Simulation summary

[r2SCAN] double perovskite Ca2LuNbO6, at 600 kelvin: median phonon mean free path for heat conduction = 12 nm, thermal-conductivity-weighted median phonon group velocity = 3.2 km s⁻¹, median τ_ph (heat carriers) = 2.8 ps